Computed values

At the r2SCAN+rVV10 level, the band of the torsion of OH bonded to Si (one mode per cell) at the reacting site before the step O-H* + O-SiMe2(NMe2)* → (O)2SiMe2* + HNMe2 (earlier: SiMe2(NMe2)2 binds at O-H and loses NMe2 as HNMe2) on amorphous SiO2 with 4.1 OH per nm² (1.5 nm² cell) (remark: one small patch, and a learned potential made the glass) shows an assigned motion's contribution to the vibrational band of 79 %.